Computed values

| compound | symmetry | experiment | method | result |
|---|---|---|---|---|
| Zn3WO5 | P3, trigonal | - | r²SCAN | crystallographic density D_x 7.44 g cm⁻³; E_hull (compound itself excluded from the hull) 112 meV atom⁻¹; cohesive energy E_c 4.65 eV atom⁻¹ |
| Ag3VO4 (silver orthovanadate) | P-42_1c, tetragonal | - | r²SCAN | crystallographic density D_x 6.42 g cm⁻³; E_hull (compound itself excluded from the hull) 58 meV atom⁻¹; cohesive energy E_c 4.29 eV atom⁻¹ |
| FeHfF6 | Immm, orthorhombic | - | r2SCAN+U | crystallographic density D_x 4.30 g cm⁻³; E_hull (compound itself excluded from the hull) 17 meV atom⁻¹ |
| CoFeSe3 | Pca2_1, orthorhombic | - | r2SCAN+rVV10 | crystallographic density D_x 6.17 g cm⁻³; E_hull (compound itself excluded from the hull) 41 meV atom⁻¹; cohesive energy E_c 3.94 eV atom⁻¹; total density of states (TDOS) at E_F 0.11 per eV per atom |
| Ca4SnO5 | P21/m | - | r²SCAN | crystallographic density D_x 4.10 g cm⁻³; E_hull (compound itself excluded from the hull) 69 meV atom⁻¹; cohesive energy E_c 5.40 eV atom⁻¹ |
| ZrW2O7 | P6_3mc, hexagonal | - | r2SCAN+rVV10 | crystallographic density D_x 6.74 g cm⁻³; E_hull (compound itself excluded from the hull) 262 meV atom⁻¹; cohesive energy E_c 6.74 eV atom⁻¹; total density of states (TDOS) at E_F 0.04 per eV per atom |
| Zr3VB8 | P6/mmm, hexagonal | - | r²SCAN | crystallographic density D_x 5.91 g cm⁻³; E_hull (compound itself excluded from the hull) 33 meV atom⁻¹; cohesive energy E_c 6.90 eV atom⁻¹; total density of states (TDOS) at E_F 0.22 per eV per atom |
| Cr2CoP3 | Pnma, orthorhombic | - | r²SCAN | crystallographic density D_x 5.65 g cm⁻³; E_hull (compound itself excluded from the hull) 51 meV atom⁻¹; cohesive energy E_c 4.15 eV atom⁻¹; total density of states (TDOS) at E_F 0.46 per eV per atom |
| Co3SnSi | P-6m2 | - | r²SCAN | crystallographic density D_x 7.89 g cm⁻³; E_hull (compound itself excluded from the hull) 122 meV atom⁻¹; cohesive energy E_c 4.49 eV atom⁻¹; total density of states (TDOS) at E_F 0.29 per eV per atom |
| Cu3ZnBeO5 | Cm | - | r2SCAN+U | crystallographic density D_x 5.74 g cm⁻³; E_hull (compound itself excluded from the hull) 89 meV atom⁻¹ |
| Al2CO (aluminum monoxycarbide) | Pmc2_1, orthorhombic | Al2CO (wurtzite type, P63mc): density 3.09 g/cm³ (X-ray density, x-ray diffraction) | SCAN | crystallographic density D_x 3.09 g cm⁻³ |
| zeta-V4C3 | - | - | r²SCAN | crystallographic density D_x 5.86 g cm⁻³; cohesive energy E_c 6.51 eV atom⁻¹; total density of states (TDOS) at E_F 0.422 per eV per atom |
| Mn3TiN3 | Pmmm, orthorhombic | - | r²SCAN | crystallographic density D_x 6.01 g cm⁻³; E_hull (compound itself excluded from the hull) 72 meV atom⁻¹; cohesive energy E_c 5.01 eV atom⁻¹; total density of states (TDOS) at E_F 0.47 per eV per atom |
| Ni5B3 | C2/c | - | r²SCAN | crystallographic density D_x 7.99 g cm⁻³; E_hull (compound itself excluded from the hull) 7 meV atom⁻¹; cohesive energy E_c 5.51 eV atom⁻¹; total density of states (TDOS) at E_F 0.45 per eV per atom |
| PO (phosphorus monoxide) | P-1, triclinic | - | r2SCAN+rVV10 | crystallographic density D_x 2.65 g cm⁻³; E_hull (compound itself excluded from the hull) 33 meV atom⁻¹; cohesive energy E_c 4.68 eV atom⁻¹ |
| ZrNb2O5 | R-3 | - | r²SCAN | crystallographic density D_x 5.45 g cm⁻³; E_hull (compound itself excluded from the hull) 34 meV atom⁻¹; cohesive energy E_c 7.08 eV atom⁻¹ |